Relaxed structures from a DFT study of interstitial H in amorphous In-Zn oxide (In:Zn = 1:3)

They can include metastable forms and reference structures, such as a clean host or a free molecule. Learned potentials proposed many of the starting structures, and made any amorphous part.

A periodic cell (HIn18O81Zn54, charge +1), relaxed in r2SCAN:
154
Lattice="12.3486 0 0 0 12.3486 0 0 0 12.3486" pbc="T T T"
Zn 2.666 0.566 0.042
O 7.371 10.854 0.127
O 3.49 5.17 0.211
O 6.08 6.811 0.194
In 5.803 1.826 0.275
In 11.681 2.07 0.325
In 7.095 8.691 0.297
O 7.889 1.352 0.491
O 0.991 7.388 0.496
O 11.417 9.995 0.546
O 4.551 0.047 0.58
O 3.15 2.517 0.607
O 9.035 8.013 0.902
O 0.945 0.851 1.094
Zn 12.281 5.851 1.207
O 0.397 3.947 1.297
Zn 4.514 6.435 1.27
O 8.185 4.91 1.54
In 0.467 11.128 1.52
Zn 4.175 3.91 1.615
Zn 10.015 4.045 1.604
O 3.452 8.1 1.583
Zn 9.873 9.684 1.585
Zn 8.984 1.108 2.112
O 5.793 2.875 2.121
Zn 7.116 11.117 2.091
O 10.576 2.211 2.173
Zn 8.995 6.607 2.236
Zn 1.601 8.044 2.213
In 1.715 2.6 2.33
O 9.056 11.484 2.285
O 6.654 9.146 2.43
Zn 4.041 12.049 2.4
Zn 7.432 3.743 2.85
O 10.411 5.298 3.038
O 0.298 6.834 3.148
O 0.914 9.649 3.066
In 4.731 8.566 3.164
O 5.912 12.086 3.217
O 3.256 3.773 3.346
O 4.866 6.29 3.273
O 2.78 0.945 3.372
O 11.929 12.159 3.368
Zn 6.355 1.524 3.518
O 10.023 9.282 3.513
O 3.781 10.464 3.469
O 8.22 1.965 3.732
Zn 11.361 1.715 3.862
Zn 8.049 8.956 3.935
Zn 10.245 11.264 3.881
O 8.25 7.031 4.023
In 12.266 5.001 4.129
Zn 1.338 12.231 4.13
O 0.546 2.954 4.185
Zn 6.465 6.287 4.341
In 11.706 8.35 4.346
Zn 3.775 2.296 4.529
O 7.444 4.597 4.59
Zn 3.567 5.332 4.56
Zn 2.327 9.593 4.678
Zn 5.208 11.017 4.724
Zn 9.275 5.347 4.753
O 3.784 8.261 5.02
O 5.618 2.135 5.2
O 6.716 9.806 5.214
O 1.706 5.295 5.345
Zn 8.704 1.625 5.629
O 10.704 1.566 5.673
O 9.708 11.195 5.709
O 1.75 11.251 5.665
O 10.878 4.876 5.798
O 0.88 8.629 5.79
Zn 1.518 3.361 5.952
O 10.327 7.759 5.982
O 6.348 6.962 6.221
Zn 5.305 8.665 6.165
O 2.936 2.067 6.298
In 6.597 3.729 6.262
O 4.553 4.593 6.251
Zn 7.86 10.893 6.43
Zn 5.665 0.723 6.498
Zn 1.549 6.938 6.452
O 4.574 11.495 6.526
Zn 8.182 7.597 6.628
Zn 2.827 0.137 6.743
Zn 10.216 9.495 6.778
O 7.591 0.429 6.873
O 8.644 3.209 6.869
Zn 10.826 12.325 6.917
In 10.929 3.156 7.134
Zn 0.875 10.307 7.136
Zn 10.673 6.236 7.356
Zn 3.949 3.137 7.649
O 8.381 9.35 7.552
In 4.957 6.178 7.655
O 0.775 3.362 7.775
O 11.401 10.612 7.778
O 2.862 6.456 7.894
O 0.15 6.555 7.948
O 8.743 6.309 7.953
O 4.724 8.649 8.011
O 5.214 1.621 8.159
O 1.655 12.251 8.245
O 11.104 1.337 8.341
O 6.434 4.305 8.26
Zn 4.932 10.537 8.288
Zn 1.496 5.124 8.569
In 8.495 4.27 8.822
O 10.606 4.426 8.821
O 1.486 9.377 8.816
Zn 3.031 8.18 8.868
In 7.12 0.829 8.999
Zn 0.026 8.075 9.019
In 0.736 1.557 9.126
O 6.549 11.123 9.226
Zn 8.092 9.927 9.412
O 3.636 3.801 9.47
Zn 7.568 6.89 9.456
Zn 4.117 0.993 9.624
O 5.668 6.352 9.627
O 8.497 2.227 9.733
Zn 10.886 10.525 9.718
O 3.926 11.28 9.823
Zn 10.073 0.995 9.927
Zn 5.448 4.297 10.027
O 9.191 11.502 9.961
In 1.884 11.068 10.072
O 11.09 8.65 10.265
O 12.285 11.823 10.336
O 2.474 1.313 10.532
O 1.231 5.189 10.524
O 7.989 8.403 10.622
O 5.816 0.948 10.722
In 11.448 4.622 10.726
O 8.448 5.536 10.663
O 0.247 2.747 10.838
O 3.093 7.93 10.818
Zn 5.007 7.544 10.931
In 2.384 3.479 11.216
H 11.824 12.107 11.172
Zn 9.508 7.239 11.327
In 5.578 11.253 11.26
Zn 8.397 2.826 11.62
O 6.414 3.621 11.569
Zn 2.205 6.445 11.659
O 10.526 0.581 11.799
O 5.179 9.313 11.842
O 11.081 6.29 11.987
Zn 11.909 8.336 12.004
Zn 8.858 11.99 12.001
O 10.161 3.527 12.062
Zn 7.244 5.289 12.212
Zn 3.241 9.271 12.341
O 2.064 10.819 12.283

A periodic cell (HIn18O81Zn54, charge +1), relaxed in HSE06:
154
Lattice="12.3486 0 0 0 12.3486 0 0 0 12.3486" pbc="T T T"
Zn 2.653 0.578 0.044
O 7.364 10.849 0.121
O 3.515 5.172 0.225
O 6.086 6.818 0.194
In 5.843 1.81 0.274
In 11.678 2.058 0.322
In 7.092 8.694 0.289
O 7.907 1.34 0.483
O 0.984 7.369 0.499
O 4.551 0.074 0.575
O 3.081 2.535 0.608
O 11.427 9.981 0.572
O 9.019 8.008 0.905
O 0.927 0.838 1.104
Zn 12.271 5.845 1.204
O 0.367 3.94 1.32
Zn 4.518 6.45 1.281
O 8.191 4.888 1.538
In 0.47 11.125 1.513
Zn 4.161 3.881 1.603
Zn 10.025 4.025 1.608
O 3.446 8.109 1.586
Zn 9.876 9.666 1.597
Zn 8.988 1.093 2.115
O 5.788 2.854 2.108
Zn 7.114 11.108 2.086
O 10.577 2.192 2.167
Zn 8.98 6.59 2.235
Zn 1.585 8.046 2.206
In 1.698 2.606 2.331
O 9.051 11.468 2.29
O 6.644 9.142 2.423
Zn 4.052 12.072 2.402
Zn 7.417 3.74 2.85
O 10.416 5.291 3.036
O 0.926 9.662 3.057
O 0.286 6.837 3.168
In 4.722 8.581 3.151
O 5.918 12.092 3.215
O 3.248 3.771 3.339
O 4.87 6.309 3.281
O 2.77 0.955 3.363
O 11.932 12.158 3.375
Zn 6.36 1.524 3.531
O 10.039 9.275 3.525
O 3.788 10.475 3.453
O 8.219 1.967 3.727
Zn 11.367 1.714 3.863
Zn 8.044 8.948 3.926
Zn 10.253 11.253 3.881
O 8.248 7.029 4.02
In 12.26 5.002 4.129
Zn 1.343 12.223 4.124
O 0.541 2.967 4.18
Zn 6.464 6.294 4.36
In 11.708 8.344 4.354
Zn 3.766 2.3 4.527
Zn 3.565 5.326 4.549
O 7.436 4.598 4.59
Zn 9.275 5.34 4.741
Zn 2.332 9.604 4.672
Zn 5.208 11.011 4.715
O 3.804 8.294 5.006
O 5.617 2.154 5.203
O 6.72 9.809 5.212
O 1.7 5.298 5.335
Zn 8.708 1.636 5.632
O 10.705 1.582 5.68
O 9.705 11.211 5.708
O 1.754 11.258 5.668
O 10.882 4.87 5.796
O 0.882 8.628 5.779
Zn 1.509 3.367 5.952
O 10.339 7.773 5.983
O 6.343 6.963 6.243
Zn 5.308 8.668 6.17
O 2.934 2.08 6.295
In 6.599 3.743 6.262
O 4.563 4.604 6.26
Zn 7.86 10.905 6.423
Zn 5.665 0.744 6.503
Zn 1.54 6.933 6.453
O 4.584 11.512 6.518
Zn 2.827 0.145 6.741
Zn 8.172 7.606 6.665
Zn 10.201 9.513 6.773
O 7.584 0.441 6.881
O 8.644 3.226 6.861
Zn 10.837 12.33 6.913
In 10.927 3.158 7.14
Zn 0.884 10.295 7.127
Zn 10.675 6.242 7.337
Zn 3.958 3.14 7.648
O 8.377 9.363 7.555
In 4.946 6.181 7.656
O 0.765 3.362 7.774
O 11.415 10.61 7.765
O 2.862 6.462 7.893
O 8.75 6.303 7.96
O 0.146 6.561 7.951
O 4.726 8.668 8.014
O 5.205 1.618 8.171
O 11.112 1.341 8.34
O 6.448 4.29 8.259
Zn 4.932 10.557 8.29
O 1.671 12.28 8.258
Zn 1.479 5.135 8.577
In 8.5 4.267 8.814
O 10.601 4.405 8.835
O 1.505 9.393 8.82
Zn 3.044 8.185 8.876
In 7.096 0.84 8.996
Zn 0.051 8.088 9.018
In 0.73 1.565 9.126
O 6.551 11.14 9.236
Zn 8.085 9.93 9.42
O 3.638 3.786 9.481
Zn 7.562 6.87 9.467
Zn 4.114 0.989 9.645
O 5.659 6.346 9.611
O 8.487 2.212 9.718
Zn 10.913 10.523 9.713
O 3.926 11.284 9.836
Zn 10.064 0.982 9.911
Zn 5.455 4.287 10.021
O 9.211 11.478 9.971
In 1.886 11.088 10.066
O 11.115 8.65 10.265
O 12.295 11.831 10.334
O 2.464 1.319 10.534
O 1.23 5.173 10.534
O 7.984 8.392 10.622
O 5.821 0.942 10.728
In 11.447 4.606 10.73
O 8.437 5.517 10.661
O 0.245 2.742 10.84
O 3.1 7.911 10.823
Zn 5.012 7.533 10.937
In 2.374 3.467 11.202
H 11.819 12.127 11.155
Zn 9.496 7.22 11.334
In 5.575 11.255 11.261
Zn 8.41 2.816 11.605
O 6.418 3.606 11.572
Zn 2.216 6.427 11.674
O 10.537 0.58 11.785
O 5.186 9.32 11.833
O 11.077 6.275 11.974
Zn 11.91 8.333 12.006
Zn 8.861 11.982 11.983
O 10.171 3.515 12.058
Zn 7.234 5.279 12.219
Zn 3.245 9.267 12.329
O 2.062 10.819 12.269

A periodic cell (In18O81Zn54), relaxed in r2SCAN:
153
Lattice="12.3486 0 0 0 12.3486 0 0 0 12.3486" pbc="T T T"
Zn 2.626 0.617 0.027
O 7.517 10.803 0.097
In 11.641 1.84 0.151
O 6.032 6.784 0.162
In 5.743 1.924 0.274
O 3.266 5.245 0.258
In 7.087 8.641 0.329
O 0.881 7.606 0.424
O 11.098 10.167 0.409
O 4.534 0.106 0.533
O 2.951 2.581 0.66
O 7.761 1.892 0.831
O 8.973 7.862 1.046
O 0.885 0.827 1.073
Zn 12.244 6.03 1.141
Zn 4.456 6.437 1.224
In 0.382 11.103 1.417
O 8.2 4.925 1.454
Zn 4.069 3.944 1.593
Zn 10.107 4.012 1.619
O 3.39 8.104 1.567
Zn 9.845 9.505 1.692
O 0.281 4.278 1.811
Zn 7.132 11.152 2.03
Zn 9.008 1.069 2.079
O 10.654 2.128 2.077
O 5.612 2.875 2.201
Zn 1.537 8.084 2.194
O 9.056 11.47 2.291
In 1.607 2.632 2.352
O 6.616 9.189 2.408
Zn 4.032 12.087 2.351
Zn 8.9 6.476 2.502
Zn 7.377 3.671 2.625
O 0.849 9.704 2.988
O 0.14 6.907 3.09
In 4.707 8.567 3.128
O 10.213 5.102 3.232
O 4.838 6.309 3.234
O 5.911 12.109 3.153
O 2.752 0.945 3.307
O 3.174 3.796 3.34
O 11.888 12.129 3.34
O 3.772 10.483 3.41
Zn 6.421 1.53 3.506
O 9.996 9.291 3.583
Zn 11.329 1.674 3.832
O 8.29 1.929 3.757
In 12.258 4.94 3.95
Zn 7.974 9.048 3.937
Zn 10.21 11.274 3.902
Zn 1.314 12.221 4.047
O 0.528 2.847 4.234
O 8.167 7.165 4.187
Zn 6.445 6.282 4.31
Zn 3.786 2.299 4.427
O 7.346 4.544 4.428
In 11.668 8.337 4.402
Zn 3.537 5.342 4.511
Zn 2.349 9.616 4.625
Zn 5.186 11.053 4.674
Zn 9.255 4.608 4.938
O 3.827 8.316 5.01
O 5.608 2.114 5.171
O 6.698 9.899 5.213
O 1.666 5.303 5.251
Zn 8.71 1.585 5.649
O 1.776 11.28 5.602
O 10.707 1.578 5.672
O 0.937 8.626 5.726
O 9.665 11.218 5.728
O 11.01 4.788 5.827
Zn 1.514 3.379 5.916
O 10.41 7.796 6.063
O 2.956 2.087 6.206
In 6.517 3.765 6.176
O 4.516 4.617 6.215
O 6.336 6.948 6.201
Zn 5.369 8.701 6.151
Zn 1.526 6.897 6.399
Zn 8.291 7.484 6.403
Zn 5.659 0.74 6.487
Zn 7.849 10.895 6.487
O 4.597 11.502 6.51
O 8.646 3.364 6.639
Zn 2.853 0.176 6.665
Zn 10.899 12.339 6.834
O 7.588 0.465 6.908
Zn 10.208 9.53 6.875
Zn 0.969 10.276 7.054
In 11.096 3.133 7.165
Zn 10.709 6.19 7.311
O 8.36 9.276 7.513
Zn 3.892 3.12 7.599
In 4.935 6.226 7.587
O 11.52 10.681 7.663
O 0.855 3.322 7.795
O 2.875 6.539 7.832
O 8.753 6.275 7.894
O 0.199 6.477 7.915
O 4.787 8.707 7.996
O 5.165 1.62 8.162
O 6.432 4.219 8.23
O 11.132 1.32 8.327
Zn 4.989 10.583 8.303
O 1.841 12.321 8.254
Zn 1.657 5.094 8.578
O 1.564 9.409 8.737
In 8.491 4.243 8.768
O 10.597 4.384 8.817
Zn 3.102 8.233 8.837
Zn 0.14 8.028 8.919
In 7.071 0.88 8.993
In 0.765 1.482 9.221
O 6.649 11.126 9.242
O 3.485 3.992 9.301
Zn 7.607 6.884 9.386
Zn 8.182 9.83 9.396
O 5.679 6.397 9.54
Zn 4.129 0.922 9.621
O 8.507 2.22 9.699
Zn 11.276 10.691 9.662
Zn 10.041 0.801 9.798
Zn 5.353 4.381 9.912
O 3.98 11.262 9.88
O 9.413 11.262 9.937
O 11.294 8.81 10.088
In 1.898 11.075 10.055
O 0.092 12.061 10.406
O 1.214 5.259 10.524
O 2.588 1.45 10.559
O 8.303 5.417 10.646
In 11.495 4.628 10.683
O 8.029 8.316 10.671
O 5.894 0.961 10.751
O 3.126 7.969 10.794
O 0.316 2.785 10.89
Zn 5.035 7.557 10.902
In 2.445 3.569 11.195
In 5.685 11.269 11.281
Zn 2.113 6.575 11.645
Zn 9.28 6.932 11.558
Zn 8.752 2.433 11.658
O 5.756 3.798 11.671
O 10.028 0.785 11.766
O 11.069 6.35 11.894
Zn 11.757 8.416 11.859
O 5.208 9.341 11.865
Zn 9.374 11.319 11.959
O 10.319 3.549 12.081
Zn 7.094 5.107 12.198
Zn 3.26 9.306 12.332
O 2.036 10.811 12.297
